DFT results

Compound; Space group; Case; Method; Relaxation volume (192-site supercell) [Å³]; Distance from the defect atom to the nearest Co atom [Å]; Bader charge of the W defect atom [e]
cobalt disilicide; No. 225; W_{Si}; r²SCAN; 6.5; 2.32; 0.88